First-principles data

With HSE06, we obtain for Ac2SeTe2 (space group R-3m, rhombohedral) a computed band-gap energy of 2.02 eV.
Measurements on B2O3 (amorphous) find an optical gap of 7.2 eV. Calculations on B2O3 (boron oxide) (space group P2_1, monoclinic) with r2SCAN+rVV10 yield a computed band-gap energy of 6.95 eV.